DFT results

When oxygen vacancy with incorporated nitrogen near the interface between amorphous HfO₂ and the amorphous InGa₃Zn₂O₈ beneath it (1.4 Å into the amorphous InGa3Zn2O8 from interface 1) is calculated with DFT (r2SCAN) (remark: one site in one model; shallow levels aren't counted; the passivant doesn't stay bonded at the defect; includes a wider rearrangement of the stack; a more oxidized form may be more stable; its depth differs with its charge), the stable defect charge at EF − EV = 0, with EV that of a-InGa₃Zn₂O₈ is 5 e and the q at EF = E_CBM of amorphous InGa₃Zn₂O₈ is 1 e. When Zn on Al's site near the interface of amorphous Al2O3 on amorphous InGa3Zn2O8 (1.3 Å into the amorphous Al2O3 from interface 2, at a site bonded to 4 O) is calculated with DFT (r2SCAN) (remark: one site in one model; shallow levels aren't counted; a charge may be bound only by the small cell), the stable defect charge at EF − EV = 0, with EV that of a-InGa₃Zn₂O₈ is 0.00 e and the q at EF = E_CBM of amorphous InGa₃Zn₂O₈ is -1 e.